Computed values

Calculations on amorphous Si61Y39 oxynitride with 57% N with r2SCAN+rVV10 (remark: a learned potential made the glass; this method failed its lab check; its conductivities tend to be low) yield a thermal conductivity (Allen-Feldman, 600 K) of 1.02 W/(m·K). With r2SCAN+rVV10, we obtain for amorphous Sn56Si30Al14 oxide (remark: a learned potential made the glass; this method failed its lab check; its conductivities tend to be low) a thermal conductivity (Allen-Feldman, 600 K) of 0.789 W/(m·K). Calculations on amorphous Sn53Zn30In17 oxide with r2SCAN+rVV10 (remark: a learned potential made the glass; this method failed its lab check; its conductivities tend to be low) yield a thermal conductivity (Allen-Feldman, 100 K) of 0.442 W/(m·K), a thermal conductivity (Allen-Feldman, 150 K) of 0.584 W/(m·K), a thermal conductivity (Allen-Feldman, 200 K) of 0.682 W/(m·K), a thermal conductivity (Allen-Feldman, 250 K) of 0.751 W/(m·K), a thermal conductivity (Allen-Feldman, 400 K) of 0.858 W/(m·K) and a thermal conductivity (Allen-Feldman, 500 K) of 0.890 W/(m·K). With r2SCAN+rVV10, we obtain for non-crystalline zirconium lanthanum barium germanium oxide (La/(Zr+La+Ba+Ge) = 0.38, Ba/(Zr+La+Ba+Ge) = 0.15, Ge/(Zr+La+Ba+Ge) = 0.07) (remark: a learned potential made the glass; this method failed its lab check; its conductivities tend to be low) a thermal conductivity (Allen-Feldman, 600 K) of 0.779 W/(m·K). Calculations on amorphous In88Zn12 oxide with r2SCAN+rVV10 (remark: a learned potential made the glass; this method failed its lab check; its conductivities tend to be low) yield a thermal conductivity (Allen-Feldman, 600 K) of 0.907 W/(m·K). With r2SCAN+rVV10, we obtain for non-crystalline lanthanum gallium niobium oxide (Ga/(La+Ga+Nb) = 0.37, Nb/(La+Ga+Nb) = 0.2) (remark: a learned potential made the glass; this method failed its lab check; its conductivities tend to be low) a thermal conductivity (Allen-Feldman, 600 K) of 0.805 W/(m·K). Calculations on amorphous Bi63Al24Zn13 oxide with r2SCAN+rVV10 (remark: a learned potential made the glass; this method failed its lab check; its conductivities tend to be low) yield a thermal conductivity (Allen-Feldman, 100 K) of 0.281 W/(m·K), a thermal conductivity (Allen-Feldman, 150 K) of 0.372 W/(m·K), a thermal conductivity (Allen-Feldman, 200 K) of 0.437 W/(m·K), a thermal conductivity (Allen-Feldman, 250 K) of 0.482 W/(m·K), a thermal conductivity (Allen-Feldman, 400 K) of 0.551 W/(m·K) and a thermal conductivity (Allen-Feldman, 500 K) of 0.572 W/(m·K). With r2SCAN+rVV10, we obtain for amorphous Si95Ca5 oxide (remark: a learned potential made the glass; this method failed its lab check; its conductivities tend to be low) a thermal conductivity (Allen-Feldman, 100 K) of 0.482 W/(m·K), a thermal conductivity (Allen-Feldman, 150 K) of 0.668 W/(m·K), a thermal conductivity (Allen-Feldman, 200 K) of 0.798 W/(m·K), a thermal conductivity (Allen-Feldman, 250 K) of 0.892 W/(m·K), a thermal conductivity (Allen-Feldman, 400 K) of 1.06 W/(m·K) and a thermal conductivity (Allen-Feldman, 500 K) of 1.12 W/(m·K). Calculations on amorphous Ge25Se63Te12 with r2SCAN+rVV10 (remark: a learned potential made the glass; this method failed its lab check; its conductivities tend to be low) yield a thermal conductivity (Allen-Feldman, 100 K) of 0.121 W/(m·K), a thermal conductivity (Allen-Feldman, 150 K) of 0.128 W/(m·K), a thermal conductivity (Allen-Feldman, 200 K) of 0.132 W/(m·K), a thermal conductivity (Allen-Feldman, 250 K) of 0.134 W/(m·K), a thermal conductivity (Allen-Feldman, 400 K) of 0.136 W/(m·K) and a thermal conductivity (Allen-Feldman, 500 K) of 0.136 W/(m·K). Calculations on non-crystalline zinc tin indium tungsten oxide (Sn/(Zn+Sn+In+W) = 0.23, In/(Zn+Sn+In+W) = 0.17, W/(Zn+Sn+In+W) = 0.14) with r2SCAN+rVV10 (remark: a learned potential made the glass; this method failed its lab check; its conductivities tend to be low) yield a thermal conductivity (Allen-Feldman, 600 K) of 0.800 W/(m·K). With r2SCAN+rVV10, we obtain for amorphous Si90Mg10 oxynitride with 16% N (remark: a learned potential made the glass; this method failed its lab check; its conductivities tend to be low) a thermal conductivity (Allen-Feldman, 600 K) of 1.28 W/(m·K). Calculations on non-crystalline SiZrON (36.3 at.% Si, 4.5 at.% Zr, 14.2 at.% O and 45 at.% N) with r2SCAN+rVV10 (remark: a learned potential made the glass; this method failed its lab check; its conductivities tend to be low) yield a thermal conductivity (Allen-Feldman, 100 K) of 0.427 W/(m·K), a thermal conductivity (Allen-Feldman, 150 K) of 0.682 W/(m·K), a thermal conductivity (Allen-Feldman, 200 K) of 0.881 W/(m·K), a thermal conductivity (Allen-Feldman, 250 K) of 1.03 W/(m·K), a thermal conductivity (Allen-Feldman, 400 K) of 1.31 W/(m·K) and a thermal conductivity (Allen-Feldman, 500 K) of 1.40 W/(m·K).